We ran rev-vdW-DF2 on solid Mg2(iPr-amd)4 (molecular crystal, space group C2/c, 2 formula units per primitive cell) and found that its mean Mg–N bond distance is 2.106 Å, its mean bridged Mg-Mg distance is 3.096 Å, its shortest intermolecular H···H distance is 2.10 Å, its smallest intermolecular C–H separation is 2.79 Å and its shortest intermolecular C···C distance is 3.66 Å.